Computed values

Q: What does optB88-vdW//r2SCAN+rVV10 give for the reaction O-H* + MoOCl4 → O-MoOCl3* + HCl at a full inhibitor layer of aniline (bound by aniline + OH* → C6H6N* + H2O; 4.5 per nm²) on amorphous Al2O3 with 7.2×10¹⁴ OH/cm² (1.11 nm² cell) (remark: not checked against measurements; from a constrained structure, not a true saddle; one patch of a glass that a learned potential made; the slab has a lower form)?
A: The ΔETS (vs. separated reactants) is 2.49 eV and the inhibitor-induced shift in transition-state energy (inhibited minus uninhibited surface, each at its best site) is 3.69 eV.

Q: What does optB88-vdW//r2SCAN+rVV10 give for the reaction HfCp2Me2 → Hf(C5H5)2Me* + Me* (HfCp2Me2 = bis(cyclopentadienyl)dimethylhafnium) on Pt (111), bare (1.07 nm² cell) (remark: r2SCAN+rVV10 missed its lab check on barriers; a lower path may exist; its electronic state is in doubt)?
A: The ΔETS (vs. separated reactants) is -1.36 eV.

Task: estimate the HSE06-D3(BJ)//r2SCAN+rVV10 result for the reaction O-[C4H12NSi]* + Mo(NtBu)2(NMe2)2 → O-Mo(NtBu)2(NMe2)* + [C4H12NSi]NMe2 (Mo(NtBu)2(NMe2)2 = bis(tert-butylimido)bis(dimethylamido)molybdenum) at a full inhibitor layer of bis(dimethylamino)dimethylsilane (bound by SiMe2(NMe2)2 + H* → SiC4H12N* + C2H7N; 2.1 per nm²), less one molecule per cell, on amorphous SiO2 with 4.1×10¹⁴ OH/cm² (1.45 nm² cell) (remark: not checked against measurements; one patch of a glass that a learned potential made; the reference layer relaxed to a lower form; the slab has a lower form).
Answer: ΔETS (vs. separated reactants) 0.76 eV, activation barrier from the adsorbed state 1.76 eV, reaction energy from the separated reactants to the adsorbed products -0.36 eV and reaction energy between isolated reactants and isolated products 0.41 eV

Q: What does rev-vdW-DF2//r2SCAN+rVV10 give for the reaction [C2H3O2]* + Hf(NMe2)4 → NMe2* + [C2H3O2]Hf(NMe2)3* (Hf(NMe2)4 = tetrakis(dimethylamido)hafnium) at a full inhibitor layer of acetic acid (bound by AcOH → C2H3O2* + ½ H2; 7.4 per nm²) on bare W(110) (1.48 nm² cell) (remark: not checked against measurements; from a constrained structure, not a true saddle)?
A: The ΔETS (vs. separated reactants) is 7.38 eV and the activation barrier from the adsorbed state is 7.89 eV.

Task: estimate the r2SCAN on r2SCAN+rVV10 geometries result for the reaction Si-O + HBr → Si-Br + H-O of one molecule with one Si-O bond in Si2N2O with an amorphous structure (at one 1.63 Å bond picked for a low transition state and for a low product, with the attacked Si bonded to 3 O and 1 N, and the leaving O to 2 Si at an angle of 120° to the bond) (remark: barely checked against measurements; a learned potential made the glass; probably about 0.2 eV too low, to judge by coupled cluster on molecules; the attacked bond doesn't fully break).
Answer: barrier height ΔE‡ relative to the infinitely separated molecule and glass 0.91 eV and transition-state energy above the molecule's lowest state beside the bond 0.23 eV

Task: estimate the optB88-vdW//r2SCAN+rVV10 result for the reaction HfI4 → HfI3* + I* at a full inhibitor layer of ethanol (bound by EtOH → C2H5O* + ½ H2; 4.7 per nm²) on Cu (111), bare (1.48 nm² cell) (remark: not checked against measurements; from a constrained structure, not a true saddle; includes a rearrangement of the surface; the inhibitors move aside, over an unknown barrier).
Answer: ΔETS (vs. separated reactants) -1.54 eV and inhibitor-induced shift in transition-state energy (inhibited minus uninhibited surface, each at its best site) 0.42 eV

Q: What does HSE06-D3(BJ)//r2SCAN+rVV10 give for the reaction O-H* + Hf(NMe2)4 → O-Hf(NMe2)3* + HNMe2 (Hf(NMe2)4 = tetrakis(dimethylamido)hafnium) at a full inhibitor layer of (dimethylamino)trimethylsilane (bound by SiMe3(NMe2) + H* → SiC3H9* + C2H7N; 2.7 per nm²), less one molecule per cell, on amorphous WO3 with 4.1 × 10¹⁴ OH/cm² (model of W native oxide) (1.46 nm² cell) (remark: not checked against measurements; its electronic state is in doubt; may be too low, as electrons probably enter the slab's coarsely sampled conduction band; one patch of a glass that a learned potential made; the top may be a constrained point on the way into the layer)?
A: The ΔETS (vs. separated reactants) is 0.68 eV and the inhibitor-induced shift in transition-state energy (inhibited minus uninhibited surface, each at its best site) is 1.93 eV.

Task: estimate the r2SCAN on r2SCAN+rVV10 geometries result for the reaction Si-O + HF → Si-F + H-O of one molecule with one Si-O bond in amorphous SiOCN with 11 at.% H (Si40O40N18C10H14 model) (at one 1.66 Å bond picked as typical, with the attacked Si bonded to 2 O, 1 N and 1 C, and the leaving O to 2 Si at an angle of 120° to the bond) (remark: barely checked against measurements; the glass is a bond-switching model; probably about 0.2 eV too low, to judge by coupled cluster on molecules; the attacked bond doesn't fully break).
Answer: barrier height ΔE‡ relative to the infinitely separated molecule and glass 1.37 eV and transition-state energy above the molecule's lowest state beside the bond 1.75 eV

Q: What does rev-vdW-DF2//r2SCAN+rVV10 give for the reaction HfCpCl3 → Hf(C5H5)Cl2* + Cl* (with one of the surface's OH pulled off it and onto the Hf, so that the unit has no bond to the surface; HfCpCl3 = trichloro(cyclopentadienyl)hafnium) on Cu2O(100) with 5.6 bridging OH/nm² (model of native copper oxide) (1.43 nm² cell) (remark: r2SCAN+rVV10 missed its lab check on barriers; an approximate top, which may be no true saddle)?
A: The ΔETS (vs. separated reactants) is -1.01 eV.

Task: estimate the ωB97M-V//r2SCAN+rVV10 result for the reaction O-[C8H11O2Si]* + Hf(NMe2)4 → O-Hf(NMe2)3* + [C8H11O2Si]NMe2* (Hf(NMe2)4 = tetrakis(dimethylamido)hafnium) at a full inhibitor layer of trimethoxy(phenyl)silane (bound by SiPh(OMe)3 + H* → SiC8H11O2* + CH4O; 2.5 per nm²), less one molecule per cell, on amorphous HfO2 with 6.7×10¹⁴ OH/cm² (1.19 nm² cell) (remark: not checked against measurements; an unconfirmed saddle; one patch of a glass that a learned potential made; the reference layer relaxed to a lower form).
Answer: ΔETS (vs. separated reactants) 0.06 eV and activation barrier from the adsorbed state 1.17 eV

Q: What does RPBE//r2SCAN+rVV10 give for the reaction H2O(g) → OH* + H* (dissociative adsorption) at neighbouring atoms of two dimers in one row (bare Ge and bare Ge) on clean Si(001)-2×1 (2.36 nm² cell) (remark: r2SCAN+rVV10 missed its lab check on barriers; a state with two lone dangling bonds may have a lower, spin-polarized form)?
A: The relative energy of the transition state (zero = separated reactants) is 0.64 eV and the reverse reaction barrier is 1.03 eV.

Task: estimate the rev-vdW-DF2//r2SCAN+rVV10 result for the reaction [C2H3O2]* + Hf(NO3)4 → NO3* + [C2H3O2]Hf(NO3)3* at a full inhibitor layer of acetic acid (bound by AcOH → C2H3O2* + ½ H2; 7.6 per nm²) on Ru (0001), bare (1.57 nm² cell) (remark: not checked against measurements; an inhibitor lifts off the surface, over an unknown barrier; an unconfirmed saddle).
Answer: ΔETS (vs. separated reactants) -0.06 eV

Q: What does HSE06-D3(BJ)//r2SCAN+rVV10 give for the reaction [C2H5O]* + Ru(EtCp)2 → EtCp* + [C2H5O]Ru(EtCp) (Ru(EtCp)2 = bis(ethylcyclopentadienyl)ruthenium) at a full inhibitor layer of ethanol (bound by EtOH + OH* → C2H5O* + H2O; 4.7 per nm²) on amorphous Ta2O5 with 4.7×10¹⁴ OH/cm² (1.27 nm² cell) (remark: not checked against measurements; from a constrained structure, not a true saddle; one patch of a glass that a learned potential made; the products lie above the transition state; the slab has a lower form)?
A: The ΔETS (vs. separated reactants) is 2.21 eV.

Q: What does rev-vdW-DF2 on r2SCAN+rVV10 geometries give for the reaction Si-C + H2O → Si-OH + H-C of one molecule with one Si-C bond in hydrogenated amorphous silicon carbonitride (a-SiCN:H, 21 at.% H, Si46N32C26H28 cell) (lowest found in a search over such bonds) (remark: barely checked against measurements; the glass is a bond-switching model; this glass's gap and easiest reactions may be those of defects; probably about 0.2 eV too low, to judge by coupled cluster on molecules)?
A: The barrier height ΔE‡ relative to the infinitely separated molecule and glass is 0.27 eV.

Task: estimate the optB88-vdW//r2SCAN+rVV10 result for the reaction [C4H7O]* + MoO2Cl2 → Cl* + [C4H7O]MoO2Cl* at a full inhibitor layer of butanal (bound by butanal → C4H7O* + ½ H2; 5.6 per nm²) on bare TiN(100) (1.78 nm² cell) (remark: not checked against measurements; the top may be a constrained point on the way into the layer).
Answer: ΔETS (vs. separated reactants) 0.40 eV

Task: estimate the r2SCAN+rVV10 result for the reaction Si-H + H2O → Si-OH + H2 of one molecule with one Si-H bond in hydrogenated amorphous silicon carbonitride (a-SiCN:H, 39 at.% H, Si36N22C28H54 cell) (at one 1.49 Å bond picked as typical, with the attacked Si bonded to 1 H and 3 C, and the leaving H to 1 Si) (remark: barely checked against measurements; the glass is a bond-switching model; probably about 0.2 eV too low, to judge by coupled cluster on molecules).
Answer: barrier height ΔE‡ relative to the infinitely separated molecule and glass 1.40 eV and transition-state energy above the molecule's lowest state beside the bond 1.76 eV

Task: estimate the optB88-vdW//r2SCAN+rVV10 result for the reaction Ru(tmm)(CO)3 → Ru(tmm)(CO)2* + CO (Ru(tmm)(CO)3 = tricarbonyl(trimethylenemethane)ruthenium) at a full inhibitor layer of (dimethylamino)trimethylsilane (bound by SiMe3(NMe2) + H* → SiC3H9* + C2H7N; 2.5 per nm²) on disordered RuO2 layer on Ru(0001), with 3.8 OH per nm² (a model of ruthenium's native oxide) (1.57 nm² cell) (remark: not checked against measurements; a surface atom is drawn up, over an unknown barrier; from a constrained structure, not a true saddle; its electronic state is in doubt; one patch of a glass that a learned potential made; the true top may be higher).
Answer: ΔETS (vs. separated reactants) 1.44 eV, activation barrier from the adsorbed state 2.11 eV and inhibitor-induced shift in transition-state energy (inhibited minus uninhibited surface, each at its best site) 1.15 eV

Task: estimate the r2SCAN on r2SCAN+rVV10 geometries result for the reaction Si-N + HF → Si-F + H-N of one molecule with one Si-N bond in amorphous SiBCN with 8 at.% H (Si28B24N54C8H10 model) (at one 1.78 Å bond picked as typical, with the attacked Si bonded to 4 N, and the leaving N to 3 Si at angles of 111° and 122° to the bond) (remark: barely checked against measurements; the glass is a bond-switching model; this glass's gap and easiest reactions may be those of defects; probably about 0.2 eV too low, to judge by coupled cluster on molecules).
Answer: barrier height ΔE‡ relative to the infinitely separated molecule and glass 1.02 eV and transition-state energy above the molecule's lowest state beside the bond 1.36 eV

Task: estimate the rev-vdW-DF2 on r2SCAN+rVV10 geometries result for the reaction S-S + HF → S-F + H-S of one molecule with one S-S bond in amorphous GeS2 (at one 2.02 Å bond picked for a low product and as typical, with the attacked S bonded to 1 S and 1 Ge, and the leaving S to 1 S and 1 Ge at an angle of 105° to the bond) (remark: barely checked against measurements; a learned potential made the glass; probably about 0.2 eV too low, to judge by coupled cluster on molecules).
Answer: barrier height ΔE‡ relative to the infinitely separated molecule and glass 2.02 eV and transition-state energy above the molecule's lowest state beside the bond 2.38 eV

Q: What does optB88-vdW//r2SCAN+rVV10 give for the reaction SiH2(NEt2)2 → C8H21N2Si* + H* (by C-H scission; SiH2(NEt2)2 = bis(diethylamino)silane) at a full inhibitor layer of butanethiol (bound by BuSH → C4H9S* + ½ H2; 5.9 per nm²), less one molecule per cell, on Mo (110), bare (1.54 nm² cell) (remark: not checked against measurements; an unconfirmed saddle)?
A: The ΔETS (vs. separated reactants) is 0.96 eV, the activation barrier from the adsorbed state is 1.73 eV and the inhibitor-induced shift in transition-state energy (inhibited minus uninhibited surface, each at its best site) is 3.39 eV.

Task: estimate the HSE06-D3(BJ)//r2SCAN+rVV10 result for the reaction N-H* + WOCl4 → N-WCl4(OH)* on amorphous Si3N4 surface with 4.3 NH2 nm⁻² and 4.3 NH nm⁻² (1.16 nm² cell) (remark: r2SCAN+rVV10 missed its lab check on barriers; its edge-sharing tetrahedra may be unusually reactive; one patch of a glass that a learned potential made; other bonds change too; the slab has a lower form).
Answer: ΔETS (vs. separated reactants) -0.98 eV

Q: What does PBE0-D3(BJ) on r2SCAN+rVV10 geometries give for the reaction Si-N + H2O → Si-OH + H-N of one molecule with one Si-N bond in Hf2Si2O5N2 with an amorphous structure (lowest found in a search over such bonds) (remark: barely checked against measurements; a learned potential made the glass; probably about 0.2 eV too low, to judge by coupled cluster on molecules; the search is unsure in glasses with a metal)?
A: The barrier height ΔE‡ relative to the infinitely separated molecule and glass is -0.20 eV.

Q: What does r2SCAN+rVV10 give for the reaction Mg-O + H2O → Mg-OH + H-O of one molecule with one Mg-O bond in MgAl2O4 with an amorphous structure (at one 2.08 Å bond picked as typical, with the attacked Mg bonded to 5 O, and the leaving O to 1 Al and 3 Mg at angles of 89°, 109° and 128° to the bond) (remark: barely checked against measurements; a learned potential made the glass; other bonds change too; probably about 0.2 eV too low, to judge by coupled cluster on molecules; the search is unsure in glasses with a metal)?
A: The barrier height ΔE‡ relative to the infinitely separated molecule and glass is 1.20 eV.

Task: estimate the r2SCAN+rVV10 result for the reaction Si-Si + H2O → Si-OH + H-Si of one molecule with one Si-Si bond in H12Si108 model of a-Si:H with 10% H (mean over 3 typical bonds) (remark: barely checked against measurements; a learned potential made the glass; some cells of the glass have a lower form; probably about 0.2 eV too low, to judge by coupled cluster on molecules; many such bonds gave no path; at some sites a higher saddle may lie on the way).
Answer: barrier height ΔE‡ relative to the infinitely separated molecule and glass 2.21 eV

Q: What does rev-vdW-DF2//r2SCAN+rVV10 give for the reaction O-H* + Ru(EtCp)2 → O-Ru(EtCp)* + EtCpH (Ru(EtCp)2 = bis(ethylcyclopentadienyl)ruthenium) at a full inhibitor layer of ethanol (bound by EtOH + OH* → C2H5O* + H2O; 4.1 per nm²), less one molecule per cell, on amorphous TiO2 with 4.1 OH per nm² (1.46 nm² cell) (remark: not checked against measurements; an unconfirmed saddle; one patch of a glass that a learned potential made)?
A: The ΔETS (vs. separated reactants) is 1.52 eV, the activation barrier from the adsorbed state is 2.20 eV and the inhibitor-induced shift in transition-state energy (inhibited minus uninhibited surface, each at its best site) is 1.07 eV.

Task: estimate the r2SCAN on r2SCAN+rVV10 geometries result for the reaction Si-O + HF → Si-F + H-O of one molecule with one Si-O bond in amorphous SiO2 network averaging 1/6 OH group per Si atom (model stoichiometry Si36O75H6) (at one 1.62 Å bond picked as typical, with the attacked Si bonded to 4 O, and the leaving O to 2 Si at an angle of 131° to the bond) (remark: barely checked against measurements; the glass is a bond-switching model; probably about 0.2 eV too low, to judge by coupled cluster on molecules; the attacked bond doesn't fully break).
Answer: barrier height ΔE‡ relative to the infinitely separated molecule and glass 1.06 eV and transition-state energy above the molecule's lowest state beside the bond 0.73 eV

Task: estimate the r2SCAN+rVV10 result for the reaction HfCl4 → HfCl3* + Cl* at a full inhibitor layer of bis(dimethylamino)dimethylsilane (bound by SiMe2(NMe2)2 → SiC6H17N2* + ½ H2; 0.7 per nm²) on bare Co(0001) (1.47 nm² cell) (remark: not checked against measurements).
Answer: ΔETS (vs. separated reactants) -2.09 eV, activation barrier from the adsorbed state 0.31 eV, inhibitor-induced shift in transition-state energy (inhibited minus uninhibited surface, each at its best site) -0.02 eV and reaction energy from the separated reactants to the adsorbed products -2.45 eV

Q: What does r2SCAN+rVV10 give for the reaction Si-C + H2O → Si-OH + H-C of one molecule with one Si-C bond in H-free amorphous silicon oxycarbide with 9 at.% C (Si42C10O64 model) (at one 2.05 Å bond picked for a low transition state, with the attacked Si bonded to 2 O and 2 C, and the leaving C to 4 Si at angles of 100°, 101° and 113° to the bond) (remark: barely checked against measurements; the glass is a bond-switching model; probably about 0.2 eV too low, to judge by coupled cluster on molecules)?
A: The barrier height ΔE‡ relative to the infinitely separated molecule and glass is 0.30 eV and the transition-state energy above the molecule's lowest state beside the bond is 0.74 eV.

Task: estimate the rev-vdW-DF2//r2SCAN+rVV10 result for the reaction [C4H9O3P]H* + Ru(EtCp)2 → [C4H9O3P]Ru(EtCp)* + EtCpH (Ru(EtCp)2 = bis(ethylcyclopentadienyl)ruthenium) at a full inhibitor layer of butylphosphonic acid (bound by BuPO3H2 + H* → PC4H10O3* + H2; 5.1 per nm²), less one molecule per cell, on H-passivated Si(100)-2×1 with each dimer atom bonded to one H (1.18 nm² cell) (remark: not checked against measurements; a higher saddle may lie on the way).
Answer: ΔETS (vs. separated reactants) 3.42 eV and activation barrier from the adsorbed state 4.09 eV

Q: What does r2SCAN+rVV10 give for the reaction Si-O + HF → Si-F + H-O of one molecule with one Si-O bond in organosilicate glass (SiCOH) with two methyl groups to three Si (modelled as Si27C18O45H54) (at one 1.63 Å bond picked as typical, with the attacked Si bonded to 3 O and 1 C, and the leaving O to 2 Si at an angle of 148° to the bond) (remark: barely checked against measurements; the glass is a bond-switching model; probably about 0.2 eV too low, to judge by coupled cluster on molecules; the highest of 2 saddles)?
A: The barrier height ΔE‡ relative to the infinitely separated molecule and glass is 0.88 eV and the transition-state energy above the molecule's lowest state beside the bond is 0.66 eV.